LDA gives Fe4RuSi7 (Amm2) (far pair) (remark: doubtful: it includes the strain energy of another functional's geometry) an interaction energy of the pair (negative for attraction) of 0.302 eV. HSE06 gives HfW2MoSi7As (Cmmm, No. 65) (far configuration) (remark: doubtful: it includes the strain energy of another functional's geometry) an interaction energy of the pair (negative for attraction) of 0.117 eV. HSE06 gives LaY5Ta2O14 (P1, No. 1) (closely spaced dopants) (remark: doubtful: the reference from which the result counts may be unsound) an interaction energy of the pair (negative for attraction) of 0.585 eV. TM predicts that Ca5LaAg4Ga2 (Cmmm, No. 65) (closely spaced dopants) (remark: doubtful: it includes the strain energy of another functional's geometry) has an interaction energy of the pair (negative for attraction) of -0.001 eV. vdW-DF3-opt1 predicts that Sr3Sn12P2Se13 (P1, No. 1) (far configuration) (remark: doubtful: the reference from which the result counts may be unsound) has an interaction energy of the pair (negative for attraction) of 0.000 eV. BEEF-vdW predicts that Mg9La16Y2 (C2/m) (close pair) (remark: doubtful: it includes the strain energy of another functional's geometry) has an interaction energy of the pair (negative for attraction) of -0.008 eV. HSE06 predicts that Sc2Co7NiAl2 (Cmm2, No. 35) (closely spaced dopants) (remark: doubtful: it includes the strain energy of another functional's geometry) has an interaction energy of the pair (negative for attraction) of 0.198 eV. HSE06 gives Ga2Al9InP6Sb6 (P1, No. 1) (dopant pair: middle) (remark: doubtful: the reference from which the result counts may be unsound) an interaction energy of the pair (negative for attraction) of 0.100 eV. SevenNet-l3i5 (machine-learned potential) predicts that PdSi7O16 (P1, No. 1) (far configuration) (remark: doubtful: the cells may differ in a second way, such as a distortion that only some of them made, so their differences needn't come from the stated change) has an interaction energy of the pair (negative for attraction) of -0.021 eV. HSE03 gives Ta3Co6AsP5 (P31m, No. 157) (dopant pair: middle) (remark: doubtful: it includes the strain energy of another functional's geometry) an interaction energy of the pair (negative for attraction) of -0.031 eV. r2SCAN+D3(BJ) gives Bi3Sb9Se10Cl2Te6 (P1, No. 1) (far configuration) (remark: doubtful: the cells may differ in a second way, such as a distortion that only some of them made, so their differences needn't come from the stated change) an interaction energy of the pair (negative for attraction) of -0.326 eV. HSEsol gives Ir13AuRh2 (Cm) (close pair) (remark: doubtful: it includes the strain energy of another functional's geometry) an interaction energy of the pair (negative for attraction) of -0.106 eV. SevenNet-0 (machine-learned potential) gives Hf3Ti3TeS5Se6 (P31m, No. 157) (dopant pair: middle) (remark: doubtful: it includes the strain energy of another functional's geometry) an interaction energy of the pair (negative for attraction) of -0.633 eV. PET-OMat-S (machine-learned potential) gives Sn2Bi10Se9O12 (Amm2) (middle pair) (remark: doubtful: the cells may differ in a second way, such as a distortion that only some of them made, so their differences needn't come from the stated change) an interaction energy of the pair (negative for attraction) of 0.460 eV. GGA-PBEsol gives Pd7SiAl8 (Cmmm, No. 65) (dopant pair: middle) (remark: doubtful) an interaction energy of the pair (negative for attraction) of 0.469 eV. GGA-PBEsol gives Mo6S7Br (P1, No. 1) (closely spaced dopants) an interaction energy of the pair (negative for attraction) of 0.727 eV. HSE06 gives BaNb6ZnO9 (Pmm2) (middle pair) (remark: doubtful: it includes the strain energy of another functional's geometry) an interaction energy of the pair (negative for attraction) of 0.182 eV. r2SCAN+D3(BJ) predicts that Sb12Se2Te21 (P1, No. 1) (far configuration) (remark: doubtful: it includes the strain energy of another functional's geometry) has an interaction energy of the pair (negative for attraction) of -0.727 eV. PET-OMAD-S (machine-learned potential) gives ordered ZrTaSe3.5S0.5 (P3m1, No. 156) (far configuration) (remark: doubtful: it includes the strain energy of another functional's geometry) an interaction energy of the pair (negative for attraction) of -0.097 eV. MACE-MPA-0+D3(BJ) (machine-learned potential) gives In3TiGa5Sb9 (Cc, No. 9) (far configuration) an interaction energy of the pair (negative for attraction) of -0.002 eV. HSE06 predicts that Cr15Sb (Cm) (middle pair) (remark: doubtful: it includes the strain energy of another functional's geometry) has an interaction energy of the pair (negative for attraction) of -0.136 eV. r²SCAN predicts that Cd2Al7GeAs8S2 (Cm, No. 8) (far configuration) (remark: doubtful: the reference from which the result counts may be unsound) has an interaction energy of the pair (negative for attraction) of -0.016 eV. HISS gives Y7TaIr6Au2 (Imm2) (far pair) (remark: doubtful: it includes the strain energy of another functional's geometry) an interaction energy of the pair (negative for attraction) of -0.474 eV. PET-OMat-S (machine-learned potential) gives Mg5NiRh5P (P1, No. 1) (far configuration) an interaction energy of the pair (negative for attraction) of 0.146 eV. LDA predicts that Co7Al11Ge (P1, No. 1) (closely spaced dopants) (remark: doubtful: it includes the strain energy of another functional's geometry) has an interaction energy of the pair (negative for attraction) of 0.378 eV. r2SCAN+rVV10 gives Co8Al7W (Fd-3m, No. 227) (far configuration) (remark: doubtful: it includes the strain energy of another functional's geometry) an interaction energy of the pair (negative for attraction) of -0.182 eV. Stillinger-Weber (force field) predicts that Cd4Zn3SeS6 (C2) (far pair) has an interaction energy of the pair (negative for attraction) of -0.087 eV. SCAN+rVV10 predicts that Ga8TaTe7 (Pm, No. 6) (dopant pair: middle) (remark: doubtful: it includes the strain energy of another functional's geometry) has an interaction energy of the pair (negative for attraction) of -1.342 eV. PET-OMAD-S (machine-learned potential) gives Ti15Te10Br2 (P-1) (far pair) an interaction energy of the pair (negative for attraction) of -0.009 eV. r²SCAN gives CrFe8Ge3 (C2) (close pair) (remark: doubtful: it includes the strain energy of another functional's geometry) an interaction energy of the pair (negative for attraction) of -0.079 eV. r2SCAN+SOC gives HfMo11Ge4 (Immm, No. 71) (closely spaced dopants) (remark: doubtful: it includes the strain energy of another functional's geometry) an interaction energy of the pair (negative for attraction) of 0.417 eV. HSE06 predicts that ordered Ga3.5Al3.5O6F (P-1, No. 2) (closely spaced dopants) (remark: doubtful: it includes the strain energy of another functional's geometry) has an interaction energy of the pair (negative for attraction) of -0.233 eV.